{"compound": "AlTa₆SiC₄", "space_group": "P6̄m2", "system": "Ge dopant on a Si site (Ge_Si), 1 in 4", "method": "PBE", "average DOS within approximately ±0.4 eV of the Fermi level [states/eV per atom]": 0.334}
{"compound": "Sr4Bi3", "space_group": "I-43d", "system": "neutral Sr vacancy, 28-atom cell", "method": "WC", "remark": "doubtful: the average over energy may be far from the value at the Fermi level itself, and can even change the other way", "average DOS within approximately ±0.4 eV of the Fermi level [states/eV per atom]": 0.685}
{"compound": "MoCrAl intermetallic", "space_group": "I4mm", "system": "neutral Cr monovacancy (V_Cr), 27-atom cell", "method": "RPBE", "remark": "doubtful", "average DOS within approximately ±0.4 eV of the Fermi level [states/eV per atom]": 0.740}
{"compound": "Ti₆BSi₂", "space_group": "P6̄2m", "system": "neutral Ti monovacancy (V_Ti) (14-fold site), 27-atom cell", "method": "LDA", "average DOS within approximately ±0.4 eV of the Fermi level [states/eV per atom]": 0.913}